Computed values

[PBEsol + non-self-consistent spin-orbit coupling on rescaled r²SCAN geometries] cubic Rh (rhodium) (Fm3̄m, #225), freestanding (110) thin film (t = 0.4 nm), 3 atomic layers thick, [11̄0] transport direction, T = 300 K (remark: not checked against measurements; functionals differ widely on its moments; run without spin, though it may be magnetic): conductance per unit width in the ballistic limit = 9.33 G₀/nm, ballistic conductance per unit area = 1.80 ×10¹⁵ S/m², specific ballistic conductance (G/A) divided by its bulk value = 0.790, σ/σ_bulk in the constant relaxation time approximation with τ = τ_bulk = 0.525
[optB88-vdW//rev-vdW-DF2] reaction Ti(CH₃)Br₃* + H* → TiBr₃* + CH₄* on Al-terminated Al₃Ti(110) (remark: this method puts whole depositions too far uphill; the program warned about an electronic state): energy change of the surface reaction, each species adsorbed on its own = -0.25 eV
[PBEsol ΔSCF on r²SCAN+rVV10 geometries] clean Si(100)-p(2×2) surface with asymmetric dimers, C atom (bonded to 3 H and N; one of 2 alike) of intact adsorbed SiMe3(NMe2), adsorption density 0.85 nm⁻² (remark: not checked against measurements): C 1s binding energy shift vs. C bound to 3 H and N in gas-phase DMATMS = -0.14 eV
[r2SCAN] amorphous phase of In-Ga-Zn-O with 1:2:1 cation stoichiometry, In atom (neighbours O at 2.19, 2.19, 2.22, 2.25 and 2.31 Å; H at 1.75 Å; nearest metal Zn at 2.94 Å; 1.75 Å from the defect) at interstitial H (charge -1; as H on metal; nearest metals In at 1.8 Å, Ga at 2.2 Å, Ga at 2.7 Å, Zn at 3.1 Å and In at 3.1 Å) (remark: such values missed their lab check, which had only other elements; a learned potential made the glass; usually not the lowest form at this charge): ¹¹⁵In NMR quadrupolar coupling parameter C_Q = -324 MHz, EFG asymmetry parameter η = 0.21
[rev-vdW-DF2//r²SCAN+rVV10] clean tungsten (110) surface, reaction Hf(NEtMe)4 → C12H31HfN4* + H* (by C-H scission; Hf(NEtMe)4 = tetrakis(ethylmethylamido)hafnium) at a full inhibitor layer of aniline (bound by aniline → C6H6N* + ½ H2; 2.0 per nm²), less one molecule per cell,, simulation cell cross-section 1.48 nm² (remark: not checked against measurements; an unconfirmed saddle): TS energy relative to separated reactants = -1.26 eV, ETS − EIS, with the adsorbed state as initial state (IS) = 0.30 eV, ΔETS = ETS(with inhibitor) − ETS(without inhibitor), best site on each surface = 1.57 eV
[r2SCAN] non-crystalline In-Ga oxide of metal composition In:Ga = 3:1, O atom (bonded to 3 In and 1 Ga; 2.76 Å from the defect) at an O vacancy (charge 0; the missing O was bonded to 3 In and 1 Ga; nearest metals Ga at 1.6 Å, In at 1.9 Å, In at 2.4 Å, In at 2.5 Å and In at 3.7 Å) (remark: not checked against measurements; a learned potential made the glass; with the core hole its sign may differ): ΔEB(O 1s, initial state) with respect to the pristine-film O average = 0.20 eV, defect-induced initial-state shift in the O 1s binding energy of the same atom = -0.01 eV
[r²SCAN on r²SCAN+rVV10 geometries] β-Si₃N₄ (0001) surface without adsorbates, C atom (in C2H5S; bonded to 2 H, C and S) of reacted EtSH (split into C2H5S (on N and Si) and H (on Si)), adsorption density 0.67 nm⁻² (remark: the surface is metastable, as it has a lower form; other products may be lower): C Bader charge (ground state) = -0.16 e, atoms-in-molecules (AIM) charge on C with the core vacancy present and its charge counted = -1.10 e, change in adsorbate Bader electron population from the ground state to the core-hole state (overestimates electron transfer) = 0.35
[rev-vdW-DF2//r²SCAN+rVV10] non-crystalline SiO₂ with 4.1 surface OH groups per square nanometer, MoO2Cl2 adsorbed on a full inhibitor layer of dichlorodimethylsilane (bound by SiMe2Cl2 + H* → SiC2H6Cl* + HCl; 2.8 per nm²), less one molecule per cell,, simulation cell cross-section 1.45 nm² (remark: not checked against measurements; one patch of a glass that a learned potential made; the slab has a lower form): adsorption energy for molecular (undissociated) adsorption, negative if favorable = -0.51 eV
[PBEsol] amorphous InGaZnO₄ surface carrying 6.9 × 10¹⁴ OH/cm², band of the Ga-O stretch of OH bonded to Ga (mixed with the bend of OH bonded to two Zn; the lower in wavenumber of 2 such; one mode per cell), supercell cross-section 1.2 nm² (remark: such values missed their lab check in r2SCAN+rVV10; one small patch, and a learned potential made the glass): vibrational frequency in the harmonic approximation = 634 cm⁻¹
[RPBE//r²SCAN+rVV10] fluorinated monoclinic ZrO2(-111), with 18.0 F per nm², etch step HCl(g) → Cl (on 1 Zr) + H (on 1 O) (HCl splitting its H-Cl bond, starting over Zr and O), supercell cross-section 1.33 nm² (remark: not checked against measurements; a higher saddle may lie on the way; the saddle covers only a later part of the step; the surface is metastable, as it has a lower form): E(TS) − E(adsorbed reactants) = 1.39 eV, barrier height relative to the separated reactants = 1.68 eV, effective activation energy Ea,eff (greatest rise from any state to any later state) = 1.72 eV
[a collision-limit estimate on ωB97M-V//PBE0-D3(BJ)] gas-phase reaction ScCp2(vinyl) → ScCp2 + vinyl (remark: not checked against measurements): log10(k∞,max/s⁻¹) at 200 °C = -13.4, log10(k∞,max/s⁻¹) at 300 °C = -7.7, log10(k∞,max/s⁻¹) at 400 °C = -3.7
[LAK with a full core hole on r²SCAN geometries] amorphous phase of In-Ga-Zn-O with 2:2:1 cation stoichiometry, mean spectrum of 8 random O atoms, quenched, defect-free, sample ID 3, 1 eV broadening applied, energy calibrant: measured ZnO peak (remark: such values missed their lab check; a learned potential made the glass): O K-edge absorption threshold (taken at a cross-section of 0.25 Mb) = 531.60 eV, center of mass of the O K-edge XAS spectrum between 528 and 548 eV = 538.43 eV, O K-edge XAS peak position (1st of 2 peaks) = 533.5 eV, energy position of oxygen K-edge XANES peak 2 of 2 = 538.3 eV
[r²SCAN+rVV10] one Pd atom on free-standing pristine monolayer MoS₂ in the 1H phase, under 2% biaxial tension, as-landed position, N_sheet = 81 with PBC: HOMO energy relative to the vacuum level on the atom's side = -5.73 eV, E_LUMO − E_vac (atom side) = -4.54 eV
[ωB97M-V//ωB97X-D3(BJ)] gas-phase dissociative ionization e⁻ + Si(nPr)F3 → Si(nPr)F2 + F⁺ + 2 e⁻ (remark: not checked against measurements): reaction threshold energy from thermochemistry at 0 K = 24.50 eV
[rev-vdW-DF2] transfer of one oxygen atom from adsorbed MoO₂Br₂ to the Mo/N-terminated β-Mo₂N(001) surface to leave adsorbed MoOBr₂ (remark: it probably has a faster way to split; further bonds break past the saddle): Mo-O bond length in the transition state (breaking bond) = 3.30 Å, rigid-slab imaginary frequency at the first-order saddle point, given as a positive number = 87 cm⁻¹, net QTAIM charge on the adsorbate in the transition state = -1.75 e, ZPE correction to Ea,fwd = -0.03 eV
[HSE06 (partly with r²SCAN force constants) + T-matrix and Boltzmann transport] ZnO (zinc oxide), Fe_Zn center, charge state +1, 5 unpaired electrons, free-carrier scattering neglected, defect concentration 1 × 10²⁰ cm⁻³ (remark: the same calculation in r2SCAN missed its lab check on dopants that give free carriers; the defect's scattering is probably a little low; leaves out scattering by the defect's spin or reorientation): lattice thermal conductivity perpendicular to the c axis at 300 K = 49.7 W/mK, κph(300 K) along c = 51.1 W/mK